According to DFT-PBEsol, La2CoNiN (P4/mmm) has a density of states within about 0.4 eV of the Fermi energy of 0.651 states/eV per atom.

According to DFT (r2SCAN), an Ir-for-Pt substitution ($\mathrm{Ir_{Pt}}$) (next to 1 Al, 7 Ni and 4 Pt) in Pt$_{6}$Ni$_{5}$Al (C2/m, #12) (16.7% Ir) has a density of states within about 0.4 eV of the Fermi energy of 0.931 states/eV per atom, a spin polarisation near the Fermi level of -45.72 %, a total spin magnetic moment of the cell of 6.182 Bohr magnetons and a highest spin magnetic moment among all atomic sites of 0.969 Bohr magnetons.

According to DFT-PBEsol, Sc$_{4}$CuAg$_{5}$ (Cmmm, #65) has a density of states within about 0.4 eV of the Fermi energy of 0.689 states/eV per atom, a Voigt–Reuss–Hill shear modulus of 28.36 GPa, an E$_{VRH}$ of 77.67 GPa, a maximum phonon frequency at Γ (simulation cell) of 234.0 cm-1, a Sc$_{2}$Ag$_{3}$–Sc$_{2}$Cu$_{3}$ mixing energy (I4/mmm endmembers as reference) of 14.99 meV per atom and a Poisson's ratio (Hill) of 0.369.

At the DFT (LDA) level, MgPtP (Pmc21) shows a density of states within about 0.4 eV of the Fermi energy of 0.266 states/eV per atom.

According to r²SCAN+SOC, Zr$_{5}$AlPb$_{2}$ (C2/c, #15) has a density of states within about 0.4 eV of the Fermi energy of 0.884 states/eV per atom.

At the DFT (r2SCAN) level, a neutral Ir monovacancy ($\mathrm{V_{Ir}}$) in IrNi$_{5}$ (Amm2, #38) (36-atom cell) shows a density of states within about 0.4 eV of the Fermi energy of 1.256 states/eV per atom, a spin polarisation near the Fermi level of -65.32 %, a total spin magnetic moment of the cell of 26.93 Bohr magnetons and a highest spin magnetic moment among all atomic sites of 0.913 Bohr magnetons.

At the hybrid DFT (HSE06) level, a Sr-for-Ca substitution ($\mathrm{Sr_{Ca}}$) (4-fold site) in Ca$_{5}$Ga$_{3}$ (Fmmm, #69) (1 in 20) shows a density of states within about 0.4 eV of the Fermi energy of 0.544 states/eV per atom.

According to DFT-PBEsol, Ta$_{5}$Mn (Cmmm, #65) has a density of states within about 0.4 eV of the Fermi energy of 0.992 states/eV per atom.